DFT results

- dissociative electron attachment to gas-phase NSi2H6 yielding SiH3NSiH2⁻ + H, parent molecule: disilylaminyl radical: CCSD(T)//ωB97X-D3(BJ) (remark: not checked against measurements) thermochemical threshold Eth(0 K) 0.67 eV
- gas-phase dissociative ionization e⁻ + SiH3(Me-amd) → SiH3⁺ + Me-amd + 2 e⁻, Me-amd: N,N'-dimethylacetamidinato: PBE0-D3(BJ)//ωB97X-D3(BJ) (remark: not checked against measurements) thermochemical threshold Eth(0 K) 11.94 eV
- gas-phase EI fragmentation pathway SiH3(OAc) + e⁻ → SiH2(OAc) + H⁺ + 2e⁻: B2GP-PLYP-D3(BJ)//ωB97X-D3(BJ) (remark: not checked against measurements) thermochemical threshold Eth(0 K) 17.47 eV
- the gas-phase dissociative ionization e⁻ + MnBr2 → MnBr + Br⁺ + 2 e⁻: B2GP-PLYP-D3(BJ)//ωB97X-D3(BJ) (remark: not checked against measurements) thermochemical threshold Eth(0 K) 15.57 eV
- gas-phase EI fragmentation pathway V(SiH3)Cl3 + e⁻ → V(SiH3)Cl2 + Cl⁺ + 2e⁻: B2GP-PLYP-D3(BJ)//ωB97X-D3(BJ) (remark: not checked against measurements; spin-contaminated) thermochemical threshold Eth(0 K) 16.31 eV
- gas-phase ion-pair formation e⁻ + CH2FCH=CH2 → allyl⁺ + F⁻ + e⁻, parent molecule: 3-fluoropropene, allyl: allyl radical: PBE0-D3(BJ)//ωB97X-D3(BJ) (remark: not checked against measurements) thermochemical threshold Eth(0 K) 8.97 eV
- gas-phase dissociative ionization e⁻ + TiMeF2 → TiMeF⁺ + F + 2 e⁻: PBE0-D3(BJ)//ωB97X-D3(BJ) (remark: not checked against measurements) thermochemical threshold Eth(0 K) 13.52 eV
- dissociative electron attachment to gas-phase AsS yielding S⁻ and As: r2SCAN-D4//ωB97X-D3(BJ) (remark: not checked against measurements) thermochemical threshold Eth(0 K) 1.98 eV
- Br⁻ production by DEA to gas-phase SnBr3I with SnBr2I as the neutral fragment: PBE0-D3(BJ)//ωB97X-D3(BJ) (remark: not checked against measurements) thermochemical threshold Eth(0 K) -0.38 eV
- gas-phase ion-pair formation e⁻ + Fe(chd)(CO)2 → Fe(CO)2⁻ + chd⁺ + e⁻, chd: 1,3-cyclohexadiene: ωB97M-V//ωB97X-D3(BJ) (remark: not checked against measurements; the double hybrid and the other functionals disagree; a ground state's spin is unsure; spin-contaminated) thermochemical threshold Eth(0 K) 8.79 eV
- gas-phase ion-pair formation e⁻ + NiCp(OH) → Ni(OH)⁺ + Cp⁻ + e⁻: PBE0-D3(BJ)//ωB97X-D3(BJ) (remark: not checked against measurements) thermochemical threshold Eth(0 K) 10.05 eV
- gas-phase ion-pair dissociation e⁻ + WCl5(NH2) → WCl4(NH2)⁺ + Cl⁻ + e⁻: PBE0-D3(BJ)//ωB97X-D3(BJ) (remark: not checked against measurements) thermochemical threshold Eth(0 K) 6.71 eV
- fragmentation of gaseous Si2H5(NiPr2) into SiH2(NiPr2) and SiH3⁻ upon electron capture, parent molecule: (diisopropylamino)disilane: r2SCAN-D4//ωB97X-D3(BJ) (remark: not checked against measurements) thermochemical threshold Eth(0 K) 1.61 eV
- gas-phase dissociative ionization e⁻ + SiCpF → SiF + Cp⁺ + 2 e⁻: B2GP-PLYP-D3(BJ)//ωB97X-D3(BJ) (remark: not checked against measurements) thermochemical threshold Eth(0 K) 11.49 eV
- gas-phase dissociative electron attachment e⁻ + Sn(allyl)2 → Sn(allyl)⁻ (rearranged) + allyl: r2SCAN-D4//ωB97X-D3(BJ) (remark: not checked against measurements) thermochemical threshold Eth(0 K) 0.81 eV
- gas-phase dissociative ionization e⁻ + Mo(CO)2(CNMe) → Mo(CO)2 + CNMe⁺ + 2 e⁻, CNMe: methyl isocyanide: PBE0-D3(BJ)//ωB97X-D3(BJ) (remark: not checked against measurements; a ground state's spin is unsure) thermochemical threshold Eth(0 K) 13.81 eV